Compound	Symmetry	Case	measured	Functional	Result
LiSn2P3	Cmc21	-	-	r2SCAN	computed smallest valence-to-conduction band separation at the same k-point 1.49 eV
Fe3Pd8	C2/m	-	-	r²SCAN+rVV10	magnetic moment 1.11 μB/atom
Zr4N5	I4/m	-	-	r2SCAN	density ρ 6.15 g/cc; energy relative to competing phases 56 meV/atom; E_coh per atom 6.98 eV per atom; DOS at EF 0.19 per eV per atom
SrMg17Zn18Se18S18	P3m1	-	-	r²SCANh	computed band gap 3.14 eV
CaMnP2O7	P-1	-	-	r²SCAN+U	modulus of elasticity in shear 40 GPa; tensile modulus 100 GPa
LiMnO(AsO4)	P-1	-	-	r²SCAN+U+rVV10	largest atomic magnetic moment 2.46 μ_B; magnetic polarization J 0.00 T; energy advantage of parallel spin alignment over the best alternative arrangement -18 meV per magnetic atom
gadolinium nickelate (GdNiO3)	Pnma	-	-	r²SCAN+U	modulus of elasticity in shear 82 GPa; tensile modulus 215 GPa
MgSb2Se4	C2/m	-	-	HSE06	computed band gap 1.55 eV
Fe5B6	Cmmm	-	-	r2SCAN	magnetic moment 0.83 μB/atom
Cr(BF4)F	C2/c	-	-	r²SCAN+U	E_f -2.91 eV per atom
(112)-oriented AgCuCdSnSe4 surface	I-4	-	-	r²SCAN+rVV10	surface energy 0.55 J/m²
Li2Sr2Nb3O10	I4/mmm	-	-	r²SCAN+rVV10	magnetic moment 0.00 μB/atom
Sc4ZnS2	Cmcm	-	-	r²SCAN, for its lowest face	surface energy γ 0.95 J/m²; WF 3.38 eV
SnO	Cmce	-	SnO (tetragonal, P4/nmm): density = 6.446 g/cm³	optB86b-vdW	density ρ 6.28 g/cc; energy relative to competing phases 120 meV/atom
Re3Co	P63/mmc	-	-	r2SCAN	E_f -0.01 eV per atom
Li4Cr5Ti3O16	Cm	-	-	r²SCAN+U	mean atomic volume 9.9 Å3/atom
(110)-oriented B2 YIn surface	Pm-3m	-	-	RPBE	N adsorption energy (RPBE) -1.21 eV
YMoC2	Pnma	-	-	PBEsol	E_f -0.33 eV per atom
(0001)-oriented Ni2TiSi surface	P63/mmc	-	-	r2SCAN	r²SCAN adsorption energy E_ads of molecularly adsorbed H2O -1.02 eV
Cu(NH3)2(C2N3)2	P21/c	-	-	rev-vdW-DF2	E_f 0.07 eV per atom
titanium trisulfide (TiS3)	P21/m	interstitial H atom (H(i))	-	the study of a defect (r²SCAN+rVV10, against HSE06's band edges)	E_f(defect) at EF = (EV + EC)/2 for the most favorable chemical potentials 1.45 eV
Sc3CuGe3	C2/m	-	-	r²SCAN+rVV10	density ρ 5.58 g/cc; energy relative to competing phases 32 meV/atom; E_coh per atom 4.94 eV per atom; DOS at EF 0.46 per eV per atom
Ni6InTe2	I4mm	-	-	r²SCAN+rVV10	mean atomic volume 14.9 Å3/atom
iridium oxide (IrO2)	P42/mnm	(110) facet	-	r2SCAN	surface energy 1.78 J/m²